DFT results

Task: estimate the HSE06 result for alpha-germanium monoselenide.
Answer: band gap of a free layer in HSE06 1.53 eV